DFT-HSE06 run on chalcopyrite CdSnP2 [I-42d], Re substituting for Cd, 1 in 10 (remark: doubtful: it includes the strain energy of another functional's geometry) finished: substitution energy = 2.36 eV
PET-MAD-S 1.6 (machine-learned potential) run on tetragonal Sn2GaMg9 [P4/mmm], In dopant on a Sn site, sublattice concentration 1/8 finished: substitution energy = 0.14 eV
SevenNet-0 (machine-learned potential) run on galena (PbS) [Fm-3m], Mg dopant on a Pb site, sublattice concentration 1/16 finished: substitution energy = -1.32 eV
DFT-r2SCAN run on monoclinic Al3Ir2Ca2 [C2/m] finished: shortest distance between two atoms = 2.511 Å
DFT-r2SCAN run on tetragonal Zn2Be2STe3 [P-4m2], neutral Te vacancy (next to 4 Zn), 32-atom simulation cell (remark: doubtful: the cells may differ in a second way, such as a distortion that only some of them made, so their differences needn't come from the stated change) finished: largest shift of a host atom = 0.863 Å
DFT-HSE06 run on tetragonal NiCo4Si10 [I4/mmm] finished: density of states within about 0.4 eV of the Fermi level = 0.220 states/eV per atom
DFT-PBEsol run on L11 CuPt [R-3m], Mo dopant on a Cu site, sublattice concentration 1/16 finished: density of states within about 0.4 eV of the Fermi level = 0.583 states/eV per atom
BEEF-vdW run on Sc2AsSb [P63/mmc] (remark: doubtful) finished: density of states within about 0.4 eV of the Fermi level = 0.261 states/eV per atom
DFT-r2SCAN run on hexagonal AuTi4C2Sb (11-20) [P-6m2], 4.7 Å thick film finished: density of states within about 0.2 eV of the Fermi level = 0.617 states/eV per atom
r2SCAN+rVV10 run on monoclinic VNi2PO7 [Cm] finished: largest spin moment on one atom = 1.682 μB
r2SCAN+SOC run on orthorhombic AlGa4Sb5 [F222], Si dopant on a Sb site (site 3 of 3), sublattice concentration 1/15 finished: density of states within about 0.4 eV of the Fermi level = 0.370 states/eV per atom
r2SCAN+D4 run on orthorhombic ZnMg2S2Se [Cmc21], Cu dopant on a Zn site, sublattice concentration 1/8 finished: net spin moment of the cell = 1 μB, largest spin moment on one atom = 0.437 μB
DFT-r2SCAN run on tetragonal Ag2BeCl4 [I-42m] finished: volume = 25.8 Å³/atom
DFT-r2SCAN run on tetragonal Pt2Ta (110) [I4/mmm], 4.8 Å thick film finished: density of states within about 0.2 eV of the Fermi level = 0.667 states/eV per atom
DFT-PBEsol run on Ba3Ga2 [C2/c], (110) surface, 6.1 Å film finished: calculated band gap = 0.00 eV
DFT-HSE06 run on monoclinic NbTaYLaO8 [C2] finished: hole mass (harmonic mean over directions) = 1.680 m_e, energy of mixing from La2TaNbO8 and Y2TaNbO8 in the C2 structure = 13.70 meV/atom
DFT-HSE06 run on CuSnBiSe3 [P21/m], neutral Sn vacancy, 24-atom cell (remark: doubtful) finished: net spin moment of the cell = 0.000 μB
DFT-PBEsol run on cubic Ga12Mg [Im-3], neutral H interstitial defect, 26-atom simulation cell finished: density of states within about 0.4 eV of the Fermi level = 0.372 states/eV per atom
DFT-HSE06 run on orthorhombic Ge3Si [Pmma], As dopant on a Ge site (site 1 of 3), sublattice concentration 1/24 finished: calculated widest gap near the Fermi level = 0.513 eV, calculated gap between filled and empty levels = 0.000 eV
HISS run on rhombohedral OsBaF6 (11-20) [R-3], 3.7 Å thick film finished: calculated band gap = 3.57 eV
DFT-HSE06 run on monoclinic CoY3Te (010) [P21/m], 5.8 Å thick film finished: calculated band gap = 0.00 eV
DFT-HSE06 run on orthorhombic AlMn3B4 [Pmmm], neutral Al vacancy, 32-atom supercell, referenced to the pure elements (remark: doubtful: it includes the strain energy of another functional's geometry) finished: formation energy = 1.57 eV
DFT-HSE06 run on Mg3Y3AgCuZn [P-6], neutral Y vacancy, 27-atom cell finished: density of states within about 0.4 eV of the Fermi level = 0.673 states/eV per atom
DFT-PBEsol run on tetragonal Pt2GdSi2 [P4/nmm], Co dopant on a Pt site (5-fold site), 25% Co-doped finished: density of states within about 0.4 eV of the Fermi level = 0.571 states/eV per atom, spin polarisation near the Fermi level = -9.89 %, net spin moment of the cell = 14.18 μB, largest spin moment on one atom = 6.996 μB